First-principles data

rev-vdW-DF2 gives the reaction HCO* → CO* + H* on Si/Ti-terminated Ti5Si3(0001) (remark: not checked against measurements; the program warned about an electronic state) a reaction energy with each species adsorbed separately of -0.54 eV.
rev-vdW-DF2 predicts that decomposition of SiH2Cl2* to SiHCl2* + H* on Ru/Si-terminated RuSi(110) in the CsCl structure type, preloaded with 14.4 Si/nm² (0.97 nm² of surface per periodic cell) (remark: not checked against measurements; the surface itself rearranges) has a reaction energy with each species adsorbed separately of -0.46 eV.
rev-vdW-DF2 gives the Al(CH3)2–H bond-breaking step AlH(CH3)2* → Al(CH3)2* + H* on Al-terminated Al3Ta(110) with 3.6 N(CH3)2 nm⁻² preadsorbed (1.4 nm² of surface per periodic cell) (remark: this method puts whole depositions too far uphill; the layer rearranges into a higher form than its reference, and a lower one may exist) a reaction energy with each species adsorbed separately of -0.25 eV.
RPBE//rev-vdW-DF2 gives the loss of one H atom from adsorbed CH3OH to the Ir(211) surface, leaving CH2OH* and H*, at a CO precoverage of 9.1 per nm² (1.09 nm² of surface per periodic cell) (remark: not checked against measurements; the layer rearranges into a higher form than its reference, and a lower one may exist) a reaction energy with each species adsorbed separately of 0.62 eV.
optB88-vdW//rev-vdW-DF2 predicts that the reaction Ni(tmeda)Cl* → NiCl* + tmeda* on Al-terminated NiAl(100) (tmeda: tetramethylethylenediamine) (remark: this method puts whole depositions too far uphill) has a reaction energy with each species adsorbed separately of 0.18 eV.
RPBE//rev-vdW-DF2 predicts that Al(CH3)* + H* → Al* + CH4* on the Pt(111) surface (remark: this method puts whole depositions too far uphill) has a reaction energy with each species adsorbed separately of 0.70 eV.
PBE0-D3(BJ) on r²SCAN+rVV10 geometries gives the reaction Hf-O + H2S → Hf-SH + H-O of one molecule with one Hf-O bond in amorphous HfSiO4 (mean over 3 typical bonds) (remark: the same calculation in r2SCAN+rVV10 missed its lab check on reaction energies; a learned potential made the glass; the search is unsure in glasses with a metal; many such bonds gave no path; at some sites the attacked bond doesn't fully break; at some sites it includes a lasting rearrangement of the glass) a reaction energy relative to the gas-phase molecule and the pristine glass (negative = exothermic) of 0.64 eV.
r²SCAN+rVV10 gives the ligand transfer Cl* + HCOOH → HCOO* + HCl, which hands HCOO to a top Ga atom (originally bonded to 3 N and 2 Cl) on GaN(0001) with Cl:Ga(top) = 3:4 (simulation cell with a 1.05 nm² cross-section parallel to the surface) (remark: not checked against measurements; other bonds change too; the polar slab has an unscreened field) a final-state energy before desorption, relative to the separated reactants of 0.41 eV.